Simulation summary

MgNi2Sb (Immm, orthorhombic); HSE; density of states N(E) averaged over approximately EF ± 0.4 eV 0.293 states/eV per atom
Co6Ga3NbTa2 (Immm, orthorhombic); GGA-PBEsol; density of states N(E) averaged over approximately EF ± 0.4 eV 0.524 states/eV per atom; spin polarization near the Fermi level -0.30 %; polycrystalline shear modulus in the Voigt-Reuss-Hill approximation 92.98 GPa; VRH-averaged elastic modulus E 244.7 GPa; highest Γ-point phonon frequency of the simulation cell 249.1 cm^-1; maximum local spin moment 1.016 μB
AuHf3SnZr3 (R3, rhombohedral); HSE; density of states N(E) averaged over approximately EF ± 0.4 eV 0.591 states/eV per atom; highest Γ-point phonon frequency of the simulation cell 256.7 cm^-1; formation energy referenced to the Pm-3 phases of Zr6AuSn and Hf6AuSn 1.103 meV atom⁻¹
CeLiS2 (R-3m, rhombohedral); PBEsol+SOC; density of states N(E) averaged over approximately EF ± 0.4 eV 1.593 states/eV per atom; maximum local spin moment 0.840 μB; maximum on-site orbital magnetic moment (absolute value) 0.665 μB
Al6AsN4P (P3m1, trigonal); WC; density of states N(E) averaged over approximately EF ± 0.4 eV 0.117 states/eV per atom
Ag3MnS4 (I-42m, tetragonal); r2SCAN+SOC; density of states N(E) averaged over approximately EF ± 0.4 eV 0.355 states/eV per atom; maximum local spin moment 2.464 μB; maximum on-site orbital magnetic moment (absolute value) 0.012 μB
AgCu4Sr (R3m, rhombohedral); r²SCAN; density of states N(E) averaged over approximately EF ± 0.4 eV 0.385 states/eV per atom; highest Γ-point phonon frequency of the simulation cell 248.3 cm^-1
Mg5CdZn4Sn2 (I4/mmm); r2SCAN+D3(BJ); density of states N(E) averaged over approximately EF ± 0.4 eV 0.315 states/eV per atom
PtSi2 (Fm-3m, cubic); r²SCAN; density of states N(E) averaged over approximately EF ± 0.4 eV 0.265 states/eV per atom
Al2Ru3Ti (P-3m1, trigonal); HSE; density of states N(E) averaged over approximately EF ± 0.4 eV 0.429 states/eV per atom
O8W3Zr (P1, triclinic); TASK; density of states N(E) averaged over approximately EF ± 0.4 eV 0.290 states/eV per atom
Mo6TiV4Zr (C2/m, monoclinic); LAK; density of states N(E) averaged over approximately EF ± 0.4 eV 1.042 states/eV per atom
GeTa (Fdd2, orthorhombic); HISS+SOC; density of states N(E) averaged over approximately EF ± 0.4 eV 0.590 states/eV per atom
AlTa2Ti3W6 (Imm2, orthorhombic); DFT-LDA; density of states N(E) averaged over approximately EF ± 0.4 eV 0.938 states/eV per atom
CdPb3Sn2Te6 (Amm2, orthorhombic); GGA-PBEsol; density of states N(E) averaged over approximately EF ± 0.4 eV 0.153 states/eV per atom
GaSc (P2_1/m, monoclinic); DFT-LDA; density of states N(E) averaged over approximately EF ± 0.4 eV 0.820 states/eV per atom
CrV7 (P-4m2, tetragonal); GGA-PBEsol; density of states N(E) averaged over approximately EF ± 0.4 eV 1.323 states/eV per atom; polycrystalline shear modulus in the Voigt-Reuss-Hill approximation 27.36 GPa; VRH-averaged elastic modulus E 78.55 GPa; highest Γ-point phonon frequency of the simulation cell 316.7 cm^-1; ΔE_mix vs. Pm-3n Cr and Pm-3n V 0.940 meV atom⁻¹; νH 0.436
Hf2ZrTi3N6 (C2/m), at 12 GPa; r2SCAN+rVV10; density of states N(E) averaged over approximately EF ± 0.4 eV 0.360 states/eV per atom
As8CdZn3 (P-3m1, trigonal); DFT-LDA (remark: doubtful); density of states N(E) averaged over approximately EF ± 0.4 eV 0.389 states/eV per atom
CrTiHfN3 (Imm2); BEEF-vdW; density of states N(E) averaged over approximately EF ± 0.4 eV 0.387 states/eV per atom; spin polarization near the Fermi level -13.67 %; maximum local spin moment 2.435 μB
Ba3CaFe2Se9 (P3m1, trigonal); HISS (remark: not the ground state); density of states N(E) averaged over approximately EF ± 0.4 eV 0.269 states/eV per atom; spin polarization near the Fermi level -1.46 %; maximum local spin moment 3.780 μB
Nb2S4Se4TiZr (C2/m, monoclinic); rVV10; density of states N(E) averaged over approximately EF ± 0.4 eV 0.525 states/eV per atom
Al4FeIr6Mn (C2/m, monoclinic); GGA-PBEsol; density of states N(E) averaged over approximately EF ± 0.4 eV 0.519 states/eV per atom; spin polarization near the Fermi level -26.64 %; highest Γ-point phonon frequency of the simulation cell 397.9 cm^-1; maximum local spin moment 3.568 μB; formation energy referenced to the P-3m1 phases of MnIr3Al2 and FeIr3Al2 -1.058 meV atom⁻¹
Hg3La2Mg4Zn (Amm2, orthorhombic); GGA-PBEsol; density of states N(E) averaged over approximately EF ± 0.4 eV 0.729 states/eV per atom; highest Γ-point phonon frequency of the simulation cell 267.8 cm^-1